r2SCAN+rVV10//rev-vdW-DF2 gives the reaction Rh(acac)* + O* → Rh(CH3C(O)CHC(CH2)O)* + OH* on Rh(111) (acac: acetylacetonate) (remark: the same calculation in rev-vdW-DF2 missed its lab check; the barrier may be too low, as DFT didn't follow the whole path; the slab's lower magnetic state isn't used) a reaction barrier referenced to the separately adsorbed reactants of 0.98 eV.

r²SCAN gives C at an interstitial site in beta-Si₃N₄ (charge +2) an average partial charge from Bader analysis of 2 nitrogen atoms 1.4 Å away from the defect center of -1.94 e, an average partial charge from Bader analysis of 2 silicon atoms 2.0 Å away from the defect center of 3.07 e, an average partial charge from Bader analysis of 2 nitrogen atoms 2.3 Å away from the defect center of -2.24 e, an average partial charge from Bader analysis of 2 silicon atoms 2.4 Å away from the defect center of 3.06 e, an average partial charge from Bader analysis of 2 nitrogen atoms 2.7 Å away from the defect center of -2.30 e and an average partial charge from Bader analysis of 2 silicon atoms 2.8 Å away from the defect center of 3.07 e.

HSE06+rVV10 on r2SCAN+rVV10 geometries predicts that single Ag atom on suspended h-BN monolayer with a tetravacancy centred on one N whose 6 edge atoms are substituted by O (remark: not checked against measurements) has a through-plane migration barrier across the sheet from the landing site of 0.83 eV.

PBE0-D3(BJ) predicts that gaseous Ru(acac)2(CO)2 (acac: acetylacetonate) has a shortest Ru–O(ligand) distance from the central Ru of 2.045 Å, a largest central-atom-to-ligand Ru-O bond distance of 2.059 Å, a Ru-L bond length (L = C donor atom, central Ru) of 1.862 Å, a Knizia IAO charge on the central Ru atom of 0.92 e and a QTAIM charge on the central Ru atom of 1.40 e.

harmonic transition-state theory on r2SCAN+rVV10//rev-vdW-DF2 gives the surface reaction Ta(NH)Cl₄(ads) → Ta(HCl)NCl₃(ads) on N-terminated ε-TaN(101̄1) (remark: the same calculation in rev-vdW-DF2 missed its lab check on barriers; the barrier may be too low, as DFT didn't follow the whole path; the barrier may be far too high, as the path may not begin at the reactant's lowest pose) a base-10 logarithm of the reverse reaction rate constant in s⁻¹ at 300 °C of -0.8.

RPBE predicts that interstitial N (Nᵢ) diffusion in bcc Ta (path: the lowest for long-range travel) has a migration energy barrier of 1.39 eV.

transition-state theory on r2SCAN+rVV10 gives the reaction SiH2Cl2(g) → SiHCl2* + H* (dissociative adsorption) at the two atoms of one dimer (bare Si and bare Si) on clean Si(001)-2×1, with one C atom in the nearest like top site that isn't bonded to the site (2.36 nm² cell) (remark: this method missed its lab check on barriers) a log10(rate/s⁻¹) per free site from the gas at 1 Torr, 400 °C of 2.7, a log10(rate/s⁻¹) per free site from the gas at 1 Torr, 600 °C of 2.4, a log10(rate/s⁻¹) per free site from the gas at 1 Torr, 800 °C of 2.3, a log10(rate/s⁻¹) per free site from the gas at 1 Torr, 1000 °C of 2.2, a log10(k/s⁻¹) from the adsorbed state at 400 °C of 10.4 and a log10(k/s⁻¹) from the adsorbed state at 600 °C of 10.7.

RPBE//rev-vdW-DF2 gives PF3 adsorbed on Ru(0001) precovered with 9.8 O per nm² (1.02 nm² cell) (remark: the same calculation in rev-vdW-DF2 missed its lab check on clean surfaces) an energy of adsorption (negative = exothermic) of -0.55 eV and a ΔE_ads relative to the clean surface (positive = weaker adsorption) of 0.66 eV.